* bare tungsten(110), reaction C2H5O* + H2O → EtOH + OH* at a full inhibitor layer of ethanol (bound by EtOH → C2H5O* + ½ H2; 6.7 per nm²), slab cell with a surface area of 1.48 nm²: rev-vdW-DF2//r2SCAN+rVV10 (remark: r2SCAN+rVV10 missed its lab check on layers' densities and losses) transition-state energy (relative to the separated reactants) -0.34 eV, reaction energy (from the separated reactants to the separated products) -0.47 eV
* amorphous SiO2 with 4.1 OH/nm², reaction O-H* + RuO4 → O-RuO3(OH)* at a full inhibitor layer of 2,2,6,6-tetramethyl-3,5-heptanedione (enol) (bound by Hthd + OH* → C11H19O2* + H2O; 1.4 per nm²), less one molecule per cell,, slab cell with a surface area of 1.45 nm²: rev-vdW-DF2//r2SCAN+rVV10 (remark: not checked against measurements; one patch of a glass that a learned potential made; the slab has a lower form) transition-state energy (relative to the separated reactants) 0.73 eV, activation barrier (from the adsorbed state) 1.12 eV, shift of the transition-state energy by the inhibitor (inhibited less uninhibited surface, each at its best site) 0.02 eV, reaction energy (from the separated reactants to the adsorbed products) 0.61 eV
* bare ruthenium(0001), reaction [C2H3O2]* + HfCp(NMe2)3 → NMe2* + [C2H3O2]Hf(C5H5)(NMe2)2* (HfCp(NMe2)3 = (cyclopentadienyl)tris(dimethylamido)hafnium) at a full inhibitor layer of acetic acid (bound by AcOH → C2H3O2* + ½ H2; 7.6 per nm²), less one molecule per cell,, slab cell with a surface area of 1.57 nm²: rev-vdW-DF2//r2SCAN+rVV10 (remark: not checked against measurements; from a constrained structure, not a true saddle) transition-state energy (relative to the separated reactants) 3.66 eV, activation barrier (from the adsorbed state) 4.19 eV
* hydrogenated amorphous silicon carbide (SiC:H) with 42% H (modelled as Si40C44H60), reaction Si-Si + H2 → Si-H + H-Si of one molecule with one Si-Si bond, at one 2.41 Å bond picked as typical, with the attacked Si bonded to 3 C and 1 Si, and the leaving Si to 3 C and 1 Si at angles of 100°, 104° and 118° to the bond: r2SCAN on r2SCAN+rVV10 geometries (remark: barely checked against measurements; the glass is a bond-switching model; other bonds change too; probably about 0.2 eV too low, to judge by coupled cluster on molecules; the highest of 4 saddles; the search may have missed a lower form) transition-state energy (relative to the free gas and the empty glass) 4.08 eV
* bare molybdenum(110), reaction Mo(CO)6 → Mo(CO)5* + CO* at a full inhibitor layer of 2,2,6,6-tetramethyl-3,5-heptanedione (enol) (bound by Hthd → C11H19O2* + ½ H2; 1.3 per nm²), slab cell with a surface area of 1.54 nm²: optB88-vdW//r2SCAN+rVV10 (remark: not checked against measurements; from a constrained structure, not a true saddle; the top may be a constrained point on the way into the layer) transition-state energy (relative to the separated reactants) -0.43 eV, shift of the transition-state energy by the inhibitor (inhibited less uninhibited surface, each at its best site) 3.88 eV
* amorphous Si3N4 surface with 4.3 NH2 nm⁻² and 4.3 NH nm⁻², reaction N-H* + RuCp2 → N-Ru(C5H5)* + CpH (RuCp2 = bis(cyclopentadienyl)ruthenium) at a full inhibitor layer of acetylacetone (enol) (bound by Hacac + NH2* → C5H7O2* + NH3; 3.4 per nm²), less one molecule per cell,, slab cell with a surface area of 1.16 nm²: ωB97M-V//r2SCAN+rVV10 (remark: not checked against measurements; its edge-sharing tetrahedra may be unusually reactive; one patch of a glass that a learned potential made; the slab has a lower form) transition-state energy (relative to the separated reactants) 3.22 eV, activation barrier (from the adsorbed state) 4.03 eV, shift of the transition-state energy by the inhibitor (inhibited less uninhibited surface, each at its best site) 1.10 eV, reaction energy (from the separated reactants to the adsorbed products) 2.52 eV, reaction energy (from the separated reactants to the separated products) 2.68 eV
* amorphous Al2O3 with 7.2 OH/nm², reaction [C6H6N]* + Mo(MeCp)(CO)2(NO) → [C6H6N]Mo(MeCp)(CO)(NO)* + CO (Mo(MeCp)(CO)2(NO) = dicarbonyl(methylcyclopentadienyl)(nitrosyl)molybdenum) at a full inhibitor layer of aniline (bound by aniline + OH* → C6H6N* + H2O; 4.5 per nm²), less one molecule per cell,, slab cell with a surface area of 1.11 nm²: rev-vdW-DF2//r2SCAN+rVV10 (remark: not checked against measurements; an unconfirmed saddle; one patch of a glass that a learned potential made; the slab has a lower form) transition-state energy (relative to the separated reactants) 1.79 eV, activation barrier (from the adsorbed state) 2.33 eV
* bare Cu(111), reaction Hf(MeCp)2Me(OMe) → Hf(MeCp)2(OMe)* + Me* (Hf(MeCp)2Me(OMe) = methoxo(methyl)bis(methylcyclopentadienyl)hafnium) at a full inhibitor layer of butanethiol (bound by BuSH → C4H9S* + ½ H2; 6.1 per nm²), 1.48 nm² cell: rev-vdW-DF2//r2SCAN+rVV10 (remark: not checked against measurements; a surface atom is drawn up, over an unknown barrier; from a constrained structure, not a true saddle) transition-state energy (relative to the separated reactants) 2.51 eV, activation barrier (from the adsorbed state) 3.01 eV, shift of the transition-state energy by the inhibitor (inhibited less uninhibited surface, each at its best site) 2.79 eV
* amorphous HfO2 with 6.7 OH/nm², reaction O-H* + Ru(EtCp)2 → O-Ru(EtCp)* + EtCpH (Ru(EtCp)2 = bis(ethylcyclopentadienyl)ruthenium) at a full inhibitor layer of bis(dimethylamino)dimethylsilane (bound by SiMe2(NMe2)2 + H* → SiC4H12N* + C2H7N; 1.7 per nm²), slab cell with a surface area of 1.19 nm²: ωB97M-V//r2SCAN+rVV10 (remark: not checked against measurements; a surface atom is drawn up, over an unknown barrier; an unconfirmed saddle; one patch of a glass that a learned potential made) transition-state energy (relative to the separated reactants) 3.34 eV, activation barrier (from the adsorbed state) 4.27 eV, shift of the transition-state energy by the inhibitor (inhibited less uninhibited surface, each at its best site) 2.43 eV
* BSG dielectric containing four boron atoms per 15 silicon atoms (represented by Si30B8O72), reaction Si-O + H2O → Si-OH + H-O of one molecule with one Si-O bond, scission of a representative 1.63 Å bond, with 4 O around the attacked silicon and 2 Si subtending 124° at the leaving oxygen: rev-vdW-DF2 on r2SCAN+rVV10 geometries (remark: barely checked against measurements; the glass is a bond-switching model; probably about 0.2 eV too low, to judge by coupled cluster on molecules; a higher saddle may lie on the way) transition-state energy (relative to the free gas and the empty glass) 1.20 eV, activation barrier (from the molecule's lowest state beside the bond) 1.73 eV
* bare cobalt(0001), reaction [C2H5O]* + Ru(EtCp)2 → EtCp* + [C2H5O]Ru(EtCp) (Ru(EtCp)2 = bis(ethylcyclopentadienyl)ruthenium) at a full inhibitor layer of ethanol (bound by EtOH → C2H5O* + ½ H2; 5.4 per nm²), less one molecule per cell,, slab cell with a surface area of 1.47 nm²: optB88-vdW//r2SCAN+rVV10 (remark: not checked against measurements; a lower path may exist; from a constrained structure, not a true saddle; the reference layer relaxed to a lower form) transition-state energy (relative to the separated reactants) 3.13 eV, activation barrier (from the adsorbed state) 3.90 eV
* phosphosilicate glass (PSG) with P:Si = 1:8 (Si32P4O74 model), reaction P-O + HF → P-F + H-O of one molecule with one P-O bond, average of 3 typical bonds: rev-vdW-DF2 on r2SCAN+rVV10 geometries (remark: barely checked against measurements; the glass is a bond-switching model; probably about 0.2 eV too low, to judge by coupled cluster on molecules; the H passes by way of another atom; at some sites a higher saddle may lie on the way) transition-state energy (relative to the free gas and the empty glass) 0.91 eV, activation barrier (from the molecule's lowest state beside the bond) 1.31 eV
* amorphous MoO3 surface bearing 4.1 OH groups per square nanometer, a model of the native oxide on Mo metal, reaction [C2H5O]* + Hf(NMe2)4 → NMe2* + [C2H5O]Hf(NMe2)3 (Hf(NMe2)4 = tetrakis(dimethylamido)hafnium) at a full inhibitor layer of ethanol (bound by EtOH + OH* → C2H5O* + H2O; 3.4 per nm²), slab cell with a surface area of 1.46 nm²: optB88-vdW//r2SCAN+rVV10 (remark: not checked against measurements; from a constrained structure, not a true saddle; one patch of a glass that a learned potential made) transition-state energy (relative to the separated reactants) -1.71 eV
* pristine TiN(100), reaction MoO2Cl2 → MoO2Cl* + Cl* at a full inhibitor layer of acetylacetone (enol) (bound by Hacac → C5H7O2* + ½ H2; 3.4 per nm²), slab cell with a surface area of 1.78 nm²: rev-vdW-DF2//r2SCAN+rVV10 (remark: not checked against measurements) transition-state energy (relative to the separated reactants) 0.59 eV, shift of the transition-state energy by the inhibitor (inhibited less uninhibited surface, each at its best site) 3.84 eV, reaction energy (from the separated reactants to the adsorbed products) -0.62 eV
* clean C54-TiSi2(001), reaction Hf(NEtMe)4 → C12H31HfN4* + H* (by C-H scission, with further changes of bonds; Hf(NEtMe)4 = tetrakis(ethylmethylamido)hafnium), slab cell with a surface area of 1.57 nm²: rev-vdW-DF2//r2SCAN+rVV10 (remark: r2SCAN+rVV10 missed its lab check on barriers; other bonds change too; the slab has a lower form) transition-state energy (relative to the separated reactants) -1.93 eV
* amorphous TiO2 with 4.1 OH per nm², carrying the product of O-H* + MoOF4 → O-MoOF3* + HF, reaction MoOF3* + H2 → MoHOF2* + HF, slab cell with a surface area of 1.46 nm²: optB88-vdW//r2SCAN+rVV10 (remark: not checked against measurements; one patch of a glass that a learned potential made) transition-state energy (relative to the separated reactants) 1.16 eV, reaction energy (from the separated reactants to the adsorbed products) 0.76 eV, reaction energy (from the separated reactants to the separated products) 1.37 eV, desorption energy of the gaseous product 0.60 eV